TmAlSi (thulium aluminum silicide) in Cmcm / r2SCAN / ΔE_f -0.66 eV atom⁻¹
LiTl₂VO₄ (lithium thallium vanadium oxide) in Cmc2₁ / r2SCAN+rVV10 / ΔE_f -1.95 eV atom⁻¹
In₂AlRhS₆ (indium aluminum rhodium sulfide) in R3 / r2SCANh / ΔE_f -0.81 eV atom⁻¹
Cs2RbI3 in Cmcm / HSEsol / ΔE_f -1.65 eV atom⁻¹
RbLiCu₂S₃ (rubidium lithium copper sulfide) in P4₂/mmc / r2SCAN / ΔE_f -0.77 eV atom⁻¹
TbAu₂Ga₇ intermetallic in I4/mmm / r2SCAN / ΔE_f -0.34 eV atom⁻¹
CeFe₄Pd₁₁ intermetallic in C2/m / r2SCAN / ΔE_f -0.28 eV atom⁻¹
Pr₂CdZn₂ intermetallic in Immm / PBE / ΔE_f -0.28 eV atom⁻¹
Nb4SiTe4 in I4/mmm / r2SCAN+rVV10 / ΔE_f -0.67 eV atom⁻¹
Li₆SmRh intermetallic in P4mm / r2SCAN / ΔE_f -0.15 eV atom⁻¹
K2NaTlSb2 in Ibam / PBE / ΔE_f -0.37 eV atom⁻¹
AlFO in Pmn2₁ / r2SCANh / ΔE_f -3.51 eV atom⁻¹